[r2SCAN+rVV10] InMe3 on the adsorbate-free Al(111) surface, intact molecule, surface coverage 0.91 nm^-2 (remark: at best metastable, as a reacted form is lower in r2SCAN+rVV10): energy cost of deforming the surface to its adsorbed geometry = 0.00 eV, adsorbate distortion energy = 0.32 eV, adsorbate-surface interaction energy E_int at the adsorbed geometry = -1.08 eV, non-local van der Waals contribution to the adsorption energy = -0.36 eV
[r2SCAN+rVV10] OH on Si(111) terminated by one Cl atom per surface Si atom, intact molecule, surface coverage 0.87 nm^-2: energy cost of deforming the surface to its adsorbed geometry = 1.49 eV, adsorbate distortion energy = 0.01 eV, adsorbate-surface interaction energy E_int at the adsorbed geometry = -3.43 eV, non-local van der Waals contribution to the adsorption energy = -0.14 eV, ΔZPE_ads = 0.14 eV, maximum harmonic frequency of the adsorbate = 3440 1/cm
[rev-vdW-DF2] SiH3Cl adsorbed on Si-terminated C54-TiSi2(111) (remark: a pose with a barely broken bond is lower; some starts fell apart, so it may be short-lived): ΔE_ZPE upon adsorption = 0.02 eV, Bader charge on the adsorbate (net) = -0.04 e, work function change upon adsorption at one adsorbate per 1.36 nm² = -0.10 eV, maximum harmonic vibrational wavenumber of the adsorbate = 2189 1/cm
[transition-state theory on optB88-vdW//r2SCAN+rVV10 (no better than guessing on published processes)] bare ruthenium(0001) versus amorphous SiO2, OH coverage 4.1 nm⁻², initial uptake of tricarbonyl(trimethylenemethane)ruthenium after the inhibitor 1,2,4-triazole (100 Pa; a layer with a one-molecule gap in each cell wherever it stays), P_prec = 10 Pa (remark: r2SCAN+rVV10 missed its lab check on sticking probabilities; first steps on ideal surfaces, not a film's selectivity; one patch of a glass that a learned potential made; the limits are for a further step that takes 1 s or no time; the reference surface relaxed to a lower form; the slab has a lower form; this approach missed its lab check on selectivity; uptake on Ru(0001) is rough): lower bound on the base-10 logarithm of the uptake rate on Ru(0001) relative to SiO2 at 250 °C = 4.7, upper limit of log10 of the uptake rate on Ru(0001) over that on SiO2 at 250 °C = 6.9
[RPBE] near-interface Si dangling bond with three Si back-bonds at Si2N2O/Si(001), 1.0 Å into the Si from interface 2, total charge 0, reaction: Si• + H2 → Si-H + H (remark: one path at one site in one model; the released atom ends up bonded, not free; an end point may not be fully relaxed; the same calculation in HSE06 missed its lab check): forward activation energy = 0.81 eV
[HSE06 on r2SCAN geometries] amorphous In-Ga-Zn-O (In:Ga:Zn = 3:1:2), In atom (bonded to 6 O at 2.12 to 2.42 Å), defect-free quenched configuration #6 (remark: such values missed their lab check, which had only other elements; a learned potential made the glass): quadrupole coupling constant C_Q of ¹¹⁵In = -114 MHz
[rev-vdW-DF2] bare Mo(110) substrate, ordered monolayer of the phosphonic acid C12H11O3P (R-PO(OH)2 → RPO3H* + ½ H2, R = biphenyl-4-yl), coverage 4.77 molecules nm⁻², 2 per surface cell (remark: this kind of calculation missed its lab check; such tilts were far too large): average tail tilt angle from the surface normal = 10 °
[r2SCAN on HSE06 geometries] alpha-quartz SiO2 (P3221, #154), point defect Sc_Si, charge 0, spin 1/2, about C1 symmetry, nucleus: Sc with 4 O at 1.89 to 2.11 Å, part of the defect, 2.11 Å from the atom with the most spin (remark: transition-metal guests' couplings missed their lab check; HSE06, which gave the structure, may spread the hole too far): isotropic ⁴⁵Sc hyperfine coupling constant A_iso = -25.8 MHz, axial ⁴⁵Sc HFC parameter b (A_∥ = A_iso + 2b) = -0.28 MHz
[rev-vdW-DF2 with spin-orbit coupling] 3-layer MoSe2 nanosheet with AbA CaC AbA interlayer registry, site letters run upward through the stack, cations lowercase and anions uppercase (remark: not checked against measurements): layer 2 character of the conduction-band minimum (bottom layer = 1) = 55 %, layer 3 character of the conduction-band minimum (bottom layer = 1) = 23 %
[B2GP-PLYP-D3(BJ)//ωB97X-D3(BJ)] gaseous RuBr4, name: ruthenium tetrabromide (remark: not checked against measurements): ionisation energy (vertical) = 8.67 eV, adiabatic ionization potential = 8.69 eV
[ωB97M-V//ωB97X-D3(BJ)] gas-phase dissociation GeMe3(CH2tBu)⁺ → GeMe3 + CH2tBu⁺ (rearranged) (remark: not checked against measurements): D(0 K) = 1.25 eV
[HSE06 on r2SCAN geometries] amorphous In-Ga-Zn-O (In:Ga:Zn = 5:1:3), In atom (bonded to 6 O; 3.94 Å from the defect) at an O vacancy holding one H (charge -1; as H on metal; the missing O was bonded to 1 Ga and 2 Zn; nearest metals Zn at 2.0 Å, Zn at 2.0 Å, Ga at 2.1 Å, In at 2.6 Å and Ga at 3.3 Å) (remark: such values missed their lab check, which had only other elements; a learned potential made the glass; metals trap two of the electrons, and in HSE06 such forms are almost never as stable as charge +1): quadrupole coupling constant C_Q of ¹¹⁵In = 152 MHz
[ωB97M-V//ωB97X-D3(BJ)] gas-phase ligand exchange Pt(acac)2 + BH3 → PtH(acac) + BH2OC(CH3)(CHC(CH3)(O)), acac: acetylacetonate: Eckart-barrier tunneling enhancement factor at the highest saddle point at 100 °C = 1.1, Eckart-barrier tunneling enhancement factor at the highest saddle point at 200 °C = 1, Eckart-barrier tunneling enhancement factor at the highest saddle point at 300 °C = 1, Eckart-barrier tunneling enhancement factor at the highest saddle point at 400 °C = 1
[DFT (r2SCAN)] one added water molecule (whole or as two hydroxyls) in amorphous In-Ga oxide (In:Ga = 2:1), at a site beside a void where it rests at charge 0 as two hydroxyls, with O bonded to In at 2.16 Å, In at 2.20 Å, In at 2.46 Å, and O bonded to Ga at 2.07 Å, Ga at 2.09 Å, In at 2.38 Å (remark: a learned potential made the glass; not checked against measurements, and a related check on crystals missed; one site in one model): ΔE(molecule → 2 OH) = -0.82 eV
[HSE06 on r2SCAN geometries] amorphous In-Ga-Zn oxide (In:Ga:Zn = 1:1:2), Ga atom (bonded to 4 O; 3.68 Å from the defect) at interstitial H (charge -1; as a hydroxyl; nearest metals Zn at 2.4 Å, Ga at 2.6 Å, Ga at 2.7 Å, Zn at 3.0 Å and Ga at 3.0 Å) (remark: such values missed their lab check; a learned potential made the glass; metals trap two of the electrons, and in HSE06 such forms are almost never as stable as charge +1): quadrupole interaction constant C_Q of the ⁷¹Ga nucleus = 9.7 MHz
[r2SCAN ΔSCF] alpha-Ge, Al_Ge-N_Ge complex, at the measured lattice, charge -2, atom: Al with 1 N at 1.87 Å and 3 Ge at 2.49 to 2.54 Å, part of the defect (remark: such values missed their lab check, which had only other elements; one k-point can split like atoms by about 0.3 eV): Al 2p BE shift referenced to the aluminum-on-germanium defect with charge -1 = 0.57 eV, initial-state term of ΔE_B(Al 2p) (reference: Al on the Ge site, defect charge -1) = 0.43 eV, final-state component of the Al 2p CLS (vs. Al_Ge with q = -1) = 0.14 eV